When ZrLiKO₃ (space group Cmcm) is calculated with DFT (r2SCAN), the energy above hull is 18 meV/atom, the cohesive energy is 5.58 eV/atom and the density is 3.78 g/cm³.
We ran DFT (r2SCAN) on Ca₂H₂Te (space group I4/mmm) and found that its electron mass (in the ab plane) is 0.44 m_e and its electron mass (along c) is 0.45 m_e.